compound & symmetry & case & functional & result \\
\hline
UBC (uranium borocarbide) & #63 & (111) face, slab: large & DFT (r2SCAN) & ΔE_H* (r2SCAN) -0.92 eV \\
Ba$_{2}$La$_{6}$Ni$_{8}$Sn$_{15}$Sb & #25 & (001) face, slab: large & DFT (r2SCAN) & ΔE_H* (r2SCAN) -1.09 eV; r²SCAN adsorption energy of CO -2.54 eV; E$_{ads}$(H) − E$_{ads}$(CO) (r²SCAN) 1.45 eV \\